Simulation summary

tetragonal PuSe₂ (plutonium diselenide) [P4/nmm, No. 129], (001) plane strained biaxially by +1% / GGA-PBEsol / density of states within about 0.2 eV of the Fermi level 2.113 states/eV per atom / spin polarisation near the Fermi level 92.78 % / largest spin moment on one atom 4.777 μB / energy relative to the unstrained cell 2.462 meV/atom / mean in-plane stress, positive in tension 1.747 GPa
cubic InNiSb [F4̄3m, No. 216] / WC / density of states within about 0.2 eV of the Fermi level 0.369 states/eV per atom / mean Fermi velocity 7.440 10⁵ m/s
Sr3Ni2O5 [Immm] / GGA-PBEsol / density of states within about 0.2 eV of the Fermi level 0.544 states/eV per atom / spin polarisation near the Fermi level -56.76 % / largest spin moment on one atom 0.315 μB
monoclinic Zn₂Ge₃ [C2/m, No. 12] / HSE12s / density of states within about 0.2 eV of the Fermi level 0.325 states/eV per atom